First-principles data

* PbCd3Cs2 [P6_3/mmc]: r2SCAN calculated band gap 0.00 eV
* AgMnO4 (silver permanganate) [Cmcm]: DD-r²SCANH with spin-orbit coupling calculated band gap 0.92 eV